Simulation summary

| formula | symmetry | case | functional | remark | result |
|---|---|---|---|---|---|
| Al₂As₂In₃N₃ | Cm, no. 8 | point defect V_N⁰ (site 2 of 3), 30-atom host supercell, chemical potentials taken from the elemental phases | GAM | doubtful: it includes the strain energy of another functional's geometry | formation enthalpy 1.29 eV |
| BaVAs2O8 | C2/m | (100) surface, 4.1 Å film | r2SCAN meta-GGA | - | largest atomic spin magnetic moment 0.339 μB |
| TaPd | P4/nmm | Sc substituting for Ta, 1 in 16 | r2SCAN+SOC | - | density of states within about 0.4 eV of the Fermi energy 0.482 states/eV per atom |
| BeHg2Te3 | Cmc21 | (100) surface, 19.6 Å film | r2SCAN meta-GGA | - | E_surf 0.13 J m-2 |
| AlBaCaCu | R3m, no. 160 | point defect V_Al⁰, 28-atom host supercell | r2SCAN+rVV10 | - | density of states within about 0.4 eV of the Fermi energy 0.861 states/eV per atom |
| Na2ZrCl6 | R-3 | - | evGW0@r2SCAN | - | calculated minimum direct energy gap 6.868 eV |
| Cd₃S₂Se₂Zn | Cmm2, no. 35 | point defect Sb_Se, 1-in-8 replacement | optPBE-vdW | - | calculated energy gap between occupied and unoccupied states 0.035 eV |
| Hf₂S₆V | R3̄, no. 148 | - | HSE06+D3(BJ) | - | magnetic moment 0.11 Bohr magnetons per atom |
| Pt₃Te₈ | R3̄, no. 148 | - | HSE06 hybrid DFT | doubtful: it includes the strain energy of another functional's geometry | ΔH_f -0.30 eV per atom |
| Al₃InP₂Sb₂ | P3m1, no. 156 | (112̄0) face, thickness t = 8.3 Å | HSE06 hybrid DFT | - | E_vac − E_VBM 5.49 eV |
| InIr₄Y₅ | P4/mmm, no. 123 | (110) face, thickness t = 7.1 Å | DFT (PBEsol) | - | vacuum work function 3.62 eV |
| Au₄Cu₃Ni | Pmmm, no. 47 | point defect Cu_Ni⁰, 32-atom host supercell, chemical potentials taken from the elemental phases | SevenNet-0 (machine-learned potential) | - | formation enthalpy -0.36 eV |
| GeNi | P4/nmm, no. 129 | (001) face, thickness t = 9.6 Å | HSE06 hybrid DFT | doubtful | density of states within about 0.2 eV of the Fermi energy 0.448 states/eV per atom |
| AlCo₄Ti₃ | Fmmm, no. 69 | - | PBEsol+DMFT | - | calculated band-gap energy 0.00 eV |
| BiCa | P4/mmm, no. 123 | (110) face, thickness t = 7.9 Å | DFT (PBEsol) | doubtful | density of states within about 0.2 eV of the Fermi energy 0.836 states/eV per atom |
| tetragonal O₃PbTi | - | point defect Rh_Pb, 1-in-8 replacement | r2SCAN meta-GGA | - | net spin magnetisation per cell 1 μB; largest atomic spin magnetic moment 0.754 μB |
| In₄SSe₃ | Pm, no. 6 | freestanding sheet, 1 layer thick | HISS | - | calculated minimum direct energy gap 2.810 eV |
| Ba3Ir4Ge16 | Fmmm | Ca substituting for Ba (18-fold site), 1 in 6 | DFT (PBEsol) | - | density of states within about 0.4 eV of the Fermi energy 0.435 states/eV per atom |
| Au₈BaNi₄ | I4/mmm, no. 139 | point defect Ni_Au⁰ (10-fold site), 26-atom host supercell | r2SCAN meta-GGA | - | average nearest-neighbor outward relaxation at the defect site -0.086 Å; maximum host-atom displacement Δr_max 0.155 Å |
| NiPS | P2₁/c, no. 14 | (010) face, thickness t = 8.2 Å | HSE06 hybrid DFT | - | density of states within about 0.2 eV of the Fermi energy 0.182 states/eV per atom |
| Hf3RuZn2 | P4/mmm | (110) surface, 4.6 Å film | DFT (PBEsol) | - | vacuum work function 4.19 eV |
| HfIn₂MgO₆ | R3, no. 146 | point defect V_Mg⁰, 40-atom host supercell, chemical potentials taken from the elemental phases | HSE06 hybrid DFT | doubtful: it includes the strain energy of another functional's geometry | formation enthalpy 10.19 eV |
| Ga₃Mn₂Ti | - | (100) surface slab, thickness ≈ 8 Å, indexed as {110} in the underlying tetragonal cell, Zn substituted for the outermost Ga | r2SCAN meta-GGA | doubtful | magnetic moment 1.04 Bohr magnetons per atom |
| FeScZr₂ | Pnma, no. 62 | - | HISS+SOC | - | density of states within about 0.4 eV of the Fermi energy 0.733 states/eV per atom |